DFT results

IOF (P212121) by r2SCAN+rVV10 → net spin moment 0.00 μ_B/atom
FeGd2MnO6 (P21/c, monoclinic) by r2SCAN+U+rVV10 (remark: the magnetic order is undecided) → net spin moment 0.00 μ_B/atom
BaCr2Sb2 (I4/mmm, tetragonal) by r2SCAN+rVV10 → net spin moment 0.00 μ_B/atom
Mn7Bi8 (P-3m1) by r2SCAN+rVV10 → net spin moment 1.69 μ_B/atom